DFT results

Task: estimate the PBEsol+D3 result for a (0001)-oriented surface of alpha-gallium oxide (film thickness 9.0 Å) (remark: doubtful: it includes the strain energy of another functional's geometry).
Answer: surface energy 1.73 J/m2

Q: What does HISS give for a (100)-oriented surface of PdBaSi3 (I4mm) (film thickness 6.6 Å) (remark: doubtful: it includes the strain energy of another functional's geometry)?
A: The surface energy is 0.83 J/m2.